First-principles data

hexagonal LaRh₂Zn₃ (space group No. 191), +2% uniaxial strain along [1-100]
functional: PET-MAD-S 1.6 (machine-learned potential)
remark: without LO-TO splitting
ω_max(Γ): 237 cm^-1

tetragonal zinc silicon nitride (space group No. 122), -1% biaxial strain in the (110) plane
functional: HSE
remark: without LO-TO splitting
ω_max(Γ): 917 cm^-1

In6NP2As3 (space group P3m1), +1% biaxial strain in the (0001) plane
functional: GGA-PBEsol
remark: without LO-TO splitting
ω_max(Γ): 484 cm^-1

trigonal SrMg₂P₂O₈ (space group No. 147)
functional: r2SCAN+D4
remark: without LO-TO splitting
ω_max(Γ): 1197 cm^-1

rhombohedral Os₄Si₃Ge (space group No. 146)
functional: GGA-PBEsol
remark: without LO-TO splitting
ω_max(Γ): 468 cm^-1

hexagonal RbCaCO₃F (space group No. 187)
functional: vdW-DF3-opt2
remark: without LO-TO splitting
ω_max(Γ): 1428 cm^-1

tetragonal SnTe₃ (space group No. 123)
functional: HSE
remark: without LO-TO splitting
ω_max(Γ): 143 cm^-1

monoclinic aluminum niobate, +1.5% uniaxial strain along [010]
functional: r²SCAN
remark: without LO-TO splitting
ω_max(Γ): 935 cm^-1